Computed values

- LaMoN<sub>3</sub> (space group P2<sub>1</sub>/m): DFT (r2SCAN) volume 17 Å³ per atom
- SrLaAgSTe2 (space group Cmcm), (010) surface, 14.4 Å film: r2SCAN+D3(BJ)-ATM ionization energy 3.9 eV
- CoNiAs (space group F-43m), Pd-for-Co substitution (Pd<sub>Co</sub>), on 1 of 8 sublattice sites: r2SCAN+rVV10 density of states within about 0.4 eV of the Fermi level 0.720 states/eV per atom
- V<sub>4</sub>Mo<sub>3</sub> (space group R-3m), Mn-for-vanadium substitution (Mn<sub>V</sub>) (site 1 of 2), on 1 of 16 sublattice sites: DFT (r2SCAN) lattice constant a 4.275 Å, lattice constant c 18.66 Å, mean distance from the doped site to its 14 nearest neighbours 2.789 Å, change in volume per atom -0.647 %
- Mn<sub>6</sub>IrCo (space group P-6m2): DFT (r2SCAN) lattice constant a 5.041 Å, lattice constant c 3.954 Å
- ScLaSe<sub>3</sub> (space group P2<sub>1</sub>/m): hybrid DFT (HSE06) volume 27 Å³ per atom
- Zr<sub>2</sub>NbTe<sub>6</sub> (space group C2/m), free-standing 2D crystal, 2-layer: DFT (r2SCAN) density of states within about 0.2 eV of the Fermi level 0.476 states/eV per atom
- NaLuSe<sub>2</sub> (space group R-3m), (11-20) facet, 10.0 Å thick film: DFT (PBEsol) theoretical band gap 1.6 eV
- Zn2VO4 (space group Imma), Ga substituting for Zn (6-fold site), 1 in 8: r2SCAN+D3(BJ) net spin moment of the cell 5 μB, largest spin moment on one atom 1.062 μB
- Y<sub>2</sub>GaTe (space group R-3m), Lu-for-Y substitution (Lu<sub>Y</sub>), on 1 of 14 sublattice sites: r2SCAN+SOC (remark: doubtful: it includes the strain energy of another functional's geometry) substitution energy 0.4 eV
- Mo<sub>2</sub>Co<sub>2</sub>Ni<sub>3</sub>Si<sub>8</sub> (space group R3m), As-for-Si substitution (As<sub>Si</sub>) (site 6 of 8), on 1 of 24 sublattice sites: r2SCAN+SOC density of states within about 0.4 eV of the Fermi level 0.439 states/eV per atom
- Au3VSe4 (space group P-43m): SevenNet-l3i5 (machine-learned potential) formation energy -0.3 eV per atom
- Sc3RuAl2 (space group P4/mmm), neutral Sc-on-Al antisite, 24-atom cell: WC density of states within about 0.4 eV of the Fermi level 0.614 states/eV per atom
- RhSn4 (space group C2/m), neutral Rh-on-Sn antisite, 30-atom cell: DFT (PBEsol) density of states within about 0.4 eV of the Fermi level 0.447 states/eV per atom
- ScZrFeGe<sub>2</sub> (space group C2/m): hybrid DFT (HSE06) theoretical band gap 0.0 eV
- CsScS2 (space group R3m), (11-20) surface, 13.4 Å film: DFT-LDA ionization energy 3.9 eV